Calculated properties

Crystal; Space group; System; Functional; Remark; Result
Sr4Zr3O10; I4/mmm; -; DFT (PBEsol); -; "strong optical absorption onset E_onset at 10 μm⁻¹ 4.219 eV; R(589 nm) 14.32 %; refractive index at 589 nm 2.218; k (589 nm) 0.000; refractive index at 193 nm 2.271; k (193 nm) 1.468"
silver pyrosilicate; P2/c, No. 13; +3% uniaxial deformation along [010]; r²SCAN0; -; "strong optical absorption onset E_onset at 10 μm⁻¹ 3.719 eV; R(589 nm) 12.48 %; refractive index at 589 nm 2.093; k (589 nm) 0.000; refractive index at 193 nm 2.112; k (193 nm) 0.689"
WV₂HfO₁₀; P4, No. 75; -; mBJ; doubtful: the cell's symmetry or starting geometry may have kept it from a lower structure; strong optical absorption onset E_onset at 10 μm⁻¹ 3.708 eV
B2PN; Amm2; -; r2SCAN meta-GGA; -; "strong optical absorption onset E_onset at 10 μm⁻¹ 2.096 eV; R(589 nm) 30.10 %; refractive index at 589 nm 3.357; k (589 nm) 0.475; refractive index at 193 nm 2.168; k (193 nm) 0.587"